Calculated properties

Compound & Space group & System & Theory & Result \\
\hline
CsFeZnP$_{2}$ & I-4m2 & - & r²SCAN linear response & magnon bandwidth from linear-response theory 210 meV; paramagnetic Curie temperature θ$_{p}$ from linear-response theory -1148 K; spin-wave velocity (linear response) 88.2 km/s \\
LuTiVB6 & P6/mmm & - & r2SCAN meta-GGA & magnetic moment per atom 0.00 μB/atom \\
NaVF$_{3}$ & Pnma & - & HSE06 hybrid DFT & mean AM spin splitting at the HSE06 level 0.001 eV \\
LiRuWO$_{6}$ & Pbcn & - & HSE06+D3 & magnetic moment per atom 0.00 μB/atom \\
Ca$_{2}$AgO$_{3}$ & Immm & - & r2SCAN meta-GGA & theoretical density 4.78 g cm⁻³; ΔE vs. competing phases 96 meV/atom; cohesive energy 4.73 eV per atom; density of states at the Fermi energy 0.10 per eV per atom \\
RbBi$_{3}$F$_{10}$ & Fm-3m & - & r2SCAN meta-GGA & formation energy -2.70 eV per atom \\
ordered In$_{0.5}$Al$_{0.5}$N & I-42d & - & r2SCAN meta-GGA & high-frequency dielectric constant ε$_{∞}$ (r2SCAN) 5.57 \\
ThCoSi$_{2}$ & Cmcm & - & r2SCAN meta-GGA & volume per atom 17.2 A^3/atom \\
Tl$_{2}$Sb$_{2}$S & R-3m & - & r²SCAN+rVV10 & formation energy -0.22 eV per atom \\
NaAgSe & F-43m & - & r2SCAN meta-GGA & volume per atom 22.9 A^3/atom \\
EuSO$_{4}$ (europous sulfate) & Cmcm & - & GGA-PBEsol & Hubbard-I f-to-conduction-band excitation energy 3.7 eV \\
ThNiAl$_{3}$ & I4mm & - & r2SCAN meta-GGA & theoretical density 6.68 g cm⁻³; ΔE vs. competing phases -11 meV/atom; cohesive energy 4.88 eV per atom; density of states at the Fermi energy 0.25 per eV per atom \\
Ca$_{2}$PF & P2$_{1}$/c & - & r2SCAN meta-GGA & volume per atom 20.5 A^3/atom \\
Hg2NI & P63/mmc & - & HSE06 hybrid DFT & calculated min. direct gap 1.82 eV \\
ScTiBeSi$_{2}$ & Cmcm & - & r2SCAN meta-GGA & K$_{0}$ 123 GPa \\
Ba$_{2}$La$_{2}$Cu$_{2}$ZnSiO$_{10}$ & Fmm2 & element: Cu & PBEsol+U+V (U and V by linear response) & largest magnetic moment on any atom calculated with PBEsol+U+V 0.65 Bohr magnetons \\
Li$_{4}$Cu$_{2}$PdO$_{5}$ & Pmmm & - & r2SCAN meta-GGA & maximum on-site magnetic moment 0.57 Bohr magnetons; net magnetization 0.00 T; energy gain of the FM state over the most stable alternative spin configuration -135 meV per magnetic atom \\
CsCl-type VRu & - & - & GGA-PBE & maximum on-site magnetic moment 0.59 Bohr magnetons; net magnetization 0.26 T; abs(P(E$_{F}$)) 50 %; energy gain of the FM state over the most stable alternative spin configuration 6 meV per magnetic atom \\
ordered Cs$_{0.8}$K$_{0.2}$Br & I-4m2 & - & r²SCAN+rVV10 & volume per atom 39.7 A^3/atom \\
Ag$_{3}$ReO$_{5}$ & P-3 & - & r2SCAN meta-GGA & theoretical density 6.93 g cm⁻³; ΔE vs. competing phases 113 meV/atom; cohesive energy 4.25 eV per atom \\
CuPSe & Pnma & - & r²SCANh & magnetic moment per atom 0.00 μB/atom \\
Fr$_{4}$Sb$_{2}$S$_{5}$ & P1 & - & r²SCAN+rVV10 & magnetic moment per atom 0.00 μB/atom \\
CuAgTl2Te2 & P4/nmm & - & HSE06 hybrid DFT & calculated band gap 0.49 eV \\
BaPdS2 & Cmcm & - & HSE06 hybrid DFT & calculated band gap 1.15 eV \\
CsMgF$_{3}$ (caesium magnesium fluoride) & R-3m & - & HSE06 hybrid DFT & calculated band gap 9.12 eV \\
CaIn2Se4 & Fd-3m & - & r²SCAN+rVV10 & magnetic moment per atom 0.00 μB/atom \\
PtBrCl & P2$_{1}$ & - & HSE06+D3 & magnetic moment per atom 0.00 μB/atom \\
Re$_{2}$Al & I4/mmm & - & r2SCAN meta-GGA & formation energy -0.31 eV per atom \\
BiGeTe$_{3}$ & R-3 & - & DFT-LDA & formation energy -0.12 eV per atom \\
EuIr$_{3}$B & Fd-3m & - & r2SCAN meta-GGA & modulus of elasticity in shear 14 GPa; tensile modulus 40 GPa \\
Cu$_{4}$NiO$_{5}$ & C2 & - & r2SCAN meta-GGA & maximum on-site magnetic moment 1.54 Bohr magnetons; net magnetization 0.00 T \\
CoAsO$_{4}$ & I-4 & - & r²SCAN+U & magnetic moment per atom 0.00 μB/atom \\